Computed values

crystal; space group; system; theory; remark; top zone-centre optical mode [1/cm]
Cd2AsI; I-42d; on the lattice of Cd2AsBr; PET-OMAD-S (machine-learned potential); without LO-TO splitting; 267